DFT results

1. Al5PSb4 (space group I-4), neutral Sb vacancy, 40-site supercell, all Δμ = 0 relative to the elemental phases: vdW-DF-cx (remark: doubtful: it includes the strain energy of another functional's geometry) formation enthalpy 3.13 eV
2. LaCu2Sb2S2O4 (space group I4/mmm), neutral Sb vacancy, 44-site supercell, all Δμ = 0 relative to the elemental phases: r2SCAN+D3(BJ) formation enthalpy 2.49 eV